Simulation summary

r2SCAN meta-GGA run on ThCoZn4 (space group Cmcm) finished: formation enthalpy = -0.1 eV per atom
DFT (PBEsol) run on rhombohedral Co1 O2 Pt1 (space group R-3m, rhombohedral) finished: formation enthalpy = -0.9 eV per atom
PBE+D3(BJ) run on trigonal S5 Se3 W4 (space group P3m1, trigonal) finished: formation enthalpy = -0.8 eV per atom
PET-MAD-S 1.6 (machine-learned potential) run on cubic C3 Sn5 (space group P-43m, cubic) finished: formation enthalpy = 0.9 eV per atom
DFT (PBEsol) run on TaNb3P4 (space group P3m1) finished: formation enthalpy = -0.2 eV per atom
MACE-MPA-0 (machine-learned potential) run on MgCuO2 (space group P3m1), P3m1 order with 38% unlike pairs finished: formation enthalpy = -1.7 eV per atom
DFT-LDA run on monoclinic Ba4 O8 Sn1 Zr1 (space group C2/m, monoclinic) finished: formation enthalpy = -3.1 eV per atom
MACE-MPA-0 (machine-learned potential) run on rhombohedral C1 Ge1 Mo1 Sn1 (space group R3m, rhombohedral) (remark: doubtful: it includes the strain energy of another functional's geometry) finished: formation enthalpy = 0.4 eV per atom
r2SCAN meta-GGA run on tetragonal Ge1 O4 Ti1 (space group P-421m, tetragonal) finished: formation enthalpy = -2.6 eV per atom
r2SCAN meta-GGA run on rhombohedral Cd2 Ge1 O6 Sn1 (space group R3, rhombohedral) finished: formation enthalpy = -1.6 eV per atom
DFT-LDA run on tetragonal Al1 In1 O2 (space group P4/mmm, tetragonal) (remark: doubtful: it includes the strain energy of another functional's geometry) finished: formation enthalpy = -1.7 eV per atom
rev-vdW-DF2 run on orthorhombic Mo1 Te8 W3 (space group Pmm2, orthorhombic) finished: formation enthalpy = -0.1 eV per atom
MACE-MPA-0 (machine-learned potential) run on MgLu2Ta (space group Fm-3m) finished: formation enthalpy = 0.3 eV per atom
DFT (PBE) run on orthorhombic Cr2 I1 P1 (space group Pmn21, orthorhombic) finished: formation enthalpy = 0.0 eV per atom
r2SCAN meta-GGA run on TaNb4P5 (space group R-3m) (remark: doubtful: it includes the strain energy of another functional's geometry) finished: formation enthalpy = -0.7 eV per atom
SevenNet-l3i5+D3(BJ) (machine-learned potential) run on rhombohedral Ga1 In1 Te2 (space group R3m, rhombohedral) finished: formation enthalpy = -0.3 eV per atom
TPSS run on tetragonal Nb1 O10 Ta3 (space group P4mm, tetragonal) (remark: doubtful: it includes the strain energy of another functional's geometry) finished: formation enthalpy = -2.6 eV per atom
PBE+D3(BJ) run on Mo3 Sn1 Te8, freestanding sheet finished: formation enthalpy = -0.1 eV per atom
rSCAN run on trigonal C3 Si2 Ta1 (space group P3m1, trigonal) (remark: doubtful: it includes the strain energy of another functional's geometry) finished: formation enthalpy = -0.2 eV per atom
MS2 run on rhombohedral Ag3SBr (silver sulfide bromide) (space group R32, rhombohedral) (remark: doubtful: it includes the strain energy of another functional's geometry) finished: formation enthalpy = -0.1 eV per atom
optB88-vdW run on trigonal N3 Nb1 Ti2 (space group P-3m1, trigonal) (remark: doubtful: it includes the strain energy of another functional's geometry) finished: formation enthalpy = -1.7 eV per atom
PBEsol+SOC run on tetragonal Bi1 P1 Te2 Th2 (space group P-4m2, tetragonal) (remark: doubtful: it includes the strain energy of another functional's geometry) finished: formation enthalpy = -1.0 eV per atom
DFT-LDA run on ScAlBN3 (space group P3m1) finished: formation enthalpy = -1.3 eV per atom
DFT (PBE) run on orthorhombic Ga2 Ni5 P1 (space group Pbam, orthorhombic) finished: formation enthalpy = -0.4 eV per atom